First-principles data

1. Al2MnMo3C2 in Cm: PBEsol computed band gap 0.00 eV
2. Cd2ZnSeTe2 in Cm, (010) surface, 4.4 Å film: HSE06 computed band gap 2.92 eV
3. V4C3 in R-3m, (10-11) surface, 12.5 Å film: BEEF-vdW computed band gap 0.00 eV
4. Zn2PdY3(110) surface in P4/mmm, slab thickness = 9.9 Å: HSE06 computed band gap 0.00 eV
5. BiMoTi4 in C2/m: HSE06 computed band gap 0.00 eV
6. MnB4 in Pnnm, (010) surface, 10.7 Å film: r²SCAN computed band gap 0.00 eV
7. Hf3S4Te2 in C2/m, nanosheet, number of layers: 2: SG4 computed band gap 0.00 eV
8. AgPt2Sc4 in R-3m: EV93 computed band gap 0.00 eV
9. InCu3Ag2(010) surface in Cm, slab thickness = 9.1 Å: HSE06 computed band gap 0.00 eV
10. TlAg2AsS4(010) surface in I222, slab thickness = 16.9 Å: HSE06 computed band gap 2.12 eV
11. Sc2GeTe in P63/mmc: LDA computed band gap 0.00 eV
12. AuLiH2(11-20) surface in R-3m, slab thickness = 7.8 Å: HSE06 computed band gap 1.80 eV